Calculated properties

Q: What does r2SCAN molecular dynamics give for one impact of a neutral 5 eV O atom on rearranged NH2/NH-functionalized a-Si3N4 surface (normally incident, aimed 1.12 Å from N at depth 4.2 Å and 0.41 Å from Si at depth 5.2 Å, substrate temperature 0 K, depths relative to the highest substrate atom, negative above it) (remark: the total energy wasn't well conserved; one trajectory, not a mean; a learned potential made the glass)?
A: The kinetic energy of the projectile (at 1.2 fs) is 5.08 eV, the kinetic energy of the projectile (at 9.2 fs) is 5.13 eV, the kinetic energy of the projectile (at 17.2 fs) is 5.16 eV, the kinetic energy of the projectile (at 25.2 fs) is 5.20 eV, the kinetic energy of the projectile (at 33.1 fs) is 5.23 eV and the kinetic energy of the projectile (at 41 fs) is 5.38 eV.